r²SCAN run on amorphous InGaZnO₄ (a-InGaZnO₄), O atom (bonded to 1 In, 1 Ga and 2 Zn; 2.76 Å from the defect) at interstitial H (charge -1; as H on metal; nearest metals Zn at 1.8 Å, Ga at 1.8 Å, In at 2.1 Å, In at 2.7 Å and Zn at 3.1 Å) (remark: such values missed their lab check; a learned potential made the glass; usually not the lowest form at this charge) finished: C_Q(¹⁷O) = -3.18 MHz, asymmetry ηQ of the quadrupole coupling tensor = 0.74